Q: What does PBEsol give for rhombohedral Sc3Fe2Cu6Ni (R-3m)?
A: The atomic volume is 13.7 Å³/atom.